Computed values

Q: What does r2SCAN give for a substitutional Sb impurity at the Zn site (SbZn) in chalcopyrite zinc silicon phosphide (1-in-10 replacement) (remark: doubtful)?
A: The net spin magnetisation per cell is 0.408 μ_B and the maximum local spin moment is 0.062 μ_B.

Task: estimate the PBEsol result for a (010)-oriented surface of Ge5S2SeTe2 (Cm) (7.9 Å thick).
Answer: electron affinity (EA) 4.36 eV

Q: What does HSE06 give for a substitutional In impurity at the Al site (InAl) (next to 2 As and 2 Sb) in GaAl4As4Sb (F222) (1-in-12 replacement)?
A: The lattice parameter a is 4.101 Å, the c-axis lattice parameter is 29.01 Å, the mean distance between the dopant and its 4 nearest neighbours is 2.684 Å and the ΔV_atom/V_atom is 1.310 %.

Task: estimate the r2SCAN+D3(BJ) result for a substitutional As impurity at the Si site (AsSi) (next to 4 Ir and 1 Si) in La2Ir3RhSi4 (C222) (1-in-12 replacement).
Answer: average DOS within approximately ±0.4 eV of the Fermi level 0.380 states/eV per atom